Crystal & Symmetry & System & Theory & Remark & Result & measured \\
\hline
BeZnGe$_2$N$_4$ & Pc & - & DFT (r2SCAN) & - & V/N 10.2 Å3/atom & - \\
ordered Cd$_{0.8}$Zn$_{0.2}$Se & R3m & - & HSE06+D3 & - & V/N 26.6 Å3/atom & - \\
sillenite-type TiBi$_{12}$O$_{20}$(211) & - & - & DFT (r2SCAN) & - & surface energy per unit area 0.58 J/m^2 & - \\
arsenopyrite FeAsS(11-1) & - & without spin polarization & DFT (r2SCAN) & - & surface energy per unit area 1.54 J/m^2 & - \\
Sr$_2$TeF$_2$ & P-3m1 & gap: HSE06, wavelength: 589, thickness: 500 & r2SCAN with independent particles and HSE06's gap, at long wavelengths & - & static refractive index in the independent-particle approximation 1.94; Δn(ω→0) in the IPA 0.054 & - \\
magnesium iron oxide (Mg$_3$FeO$_4$) & I4/mcm & - & r2SCAN+U & - & mean Li half-cell voltage on discharge to 1.5 V 1.71 V; Li storage capacity down to 1.5 V 174 mAh/g; volume expansion on discharge to 1.5 V vs. Li metal 15 %; theoretical Fe redox share of the capacity, assuming full reduction 100 % & - \\
yttrium sulfide (YS$_2$) & P2$_1$/c & (112) face & DFT (r2SCAN) & - & ionization energy 4.90 eV & - \\
SnSb4Te & P2/m & - & r2SCAN+rVV10 & - & net magnetization 0.00 Bohr magnetons per atom & - \\
Tc-Fe-Al compound Tc$_2$FeAl$_3$ & Pmmm & (013) face & DFT (r2SCAN) & - & surface energy per unit area 1.84 J/m^2 & - \\
K$_8$Sb$_2$Se & P3m1 & - & DFT (r2SCAN) & - & density 2.48 g/cm^3; ΔE vs. competing phases 43 meV atom⁻¹; atomisation energy per atom 2.03 eV atom⁻¹ & - \\
GeSi$_2$Se$_6$ & C2/c & - & a fit to the RPA's screening (on r2SCAN's bands) & - & range-separation parameter of the model dielectric function 1.18 Å⁻¹ & - \\
Tc-Co compound Tc$_3$Co & P6$_3$/mmc & - & DFT-PBEsol & - & shear modulus 164 GPa; Young's modulus (Y) 420 GPa & - \\
strontium bismuth oxide (Sr$_3$BiO$_6$) & R-3 & - & DFT (r2SCAN) & - & largest atomic magnetic moment 0.17 Bohr magnetons; net magnetization 0.07 T; absolute spin polarisation at the Fermi level 100 %; ferromagnetic stabilization energy relative to the lowest competing magnetic order 12 meV per magnetic atom & - \\
half-Heusler PdYSb(100) & - & - & DFT (r2SCAN) & may be polar & surface energy per unit area 1.15 J/m^2 & - \\
CaTi2O4-type Fe$_3$O$_4$ & - & double counting: fixed, bands: pbesol, kelvin: 600 & PBEsol+DMFT at 600 K with a fixed double counting & - & DMFT magnetic-ion character of the band-edge states (lesser of the two edge values, 0 if there is no gap or a broad band defines it) 0.00 % & - \\
CuAs2O6 & C2/m & - & r2SCAN+U+rVV10 & - & largest atomic magnetic moment 0.78 Bohr magnetons; net magnetization 0.00 T; ferromagnetic stabilization energy relative to the lowest competing magnetic order -7 meV per magnetic atom & - \\
Cr-Ga compound CrGa$_4$ & Im-3m & (111) face, without spin polarization & DFT (r2SCAN) & - & work function φ 4.35 eV & - \\
ScGeSe$_3$ & R-3 & - & HSE06+D3 & - & formation energy per atom -1.12 eV atom⁻¹ & - \\
nickel iridium telluride (Ni$_3$IrTe$_8$) & C2/m & - & r2SCAN+rVV10 & - & V/N 23.2 Å3/atom & - \\
ZrTiB4 & P6/mmm & - & DFT (r2SCAN) & - & bulk modulus 250 GPa & - \\
bismuth magnesium oxide (BiMg$_2$O$_4$) & Fd-3m & - & DFT (r2SCAN) & - & net magnetization 0.00 Bohr magnetons per atom & - \\
manganese iron boride (MnFeB$_3$) & Cmcm & (151) face & DFT (r2SCAN) & - & work function φ 4.64 eV & - \\
gadolinium scandium oxide (GdScO$_3$) & Pnma & - & hybrid DFT (HSE06) & - & calculated lowest direct bandgap 6.22 eV; density 6.65 g/cm^3; ΔE vs. competing phases 8 meV atom⁻¹ & density = 6.638 g/cm³ (perovskite, from unit-cell volume) \\
Mg4Nb2O9 & P-3c1 & - & DFT (r2SCAN) & - & net magnetization 0.00 Bohr magnetons per atom & - \\
Al$_2$ZnGeN$_4$ & I-42m & - & DFT (r2SCAN) & - & ion-clamped dielectric constant (r²SCAN) 4.86 & - \\
silver magnesium indium selenide (AgMg$_2$InSe$_4$) & Pmn2$_1$ & - & r2SCAN+rVV10 & - & density 4.54 g/cm^3; ΔE vs. competing phases 18 meV atom⁻¹; atomisation energy per atom 3.50 eV atom⁻¹ & - \\
Co4Ga3Sn & R-3m & - & DFT (r2SCAN) & - & calculated band gap 0.00 eV & - \\
niobium sulfide (Nb$_{14}$S$_5$) & Pnma & - & DFT (r2SCAN) & - & shear modulus 88 GPa; Young's modulus (Y) 230 GPa & - \\
calcium tin selenide (Ca$_3$SnSe$_4$) & P4/mmm & (110) face & r2SCAN+rVV10 & - & surface energy per unit area 0.47 J/m^2 & - \\
Cr$_2$SiO$_4$ & Fddd & transition: Néel & HSE06 fit to orders & - & mean-field Néel temperature T_N from HSE06 energy mapping 753 K; HSE06 Weiss constant from a fit to ordered spin states -787 K; magnon bandwidth from HSE06 energy mapping 50 meV; HSE06 magnon velocity v$_m$ by the energy-mapping method 17.5 km/s & - \\
Al$_4$ZnAs$_4$Se & Pmn2$_1$ & - & DFT (r2SCAN) & - & V/N 22.8 Å3/atom & - \\
lutetium hafnium oxide (Lu$_4$Hf$_3$O$_{12}$) & P-1 & - & G₀W₀@r2SCAN & - & smallest vertical quasi-particle gap at the G₀W₀ level with an r²SCAN reference 6.75 eV; G₀W₀/r²SCAN gap difference E$_g$(direct) − E$_g$(fundamental) 0.05 eV & - \\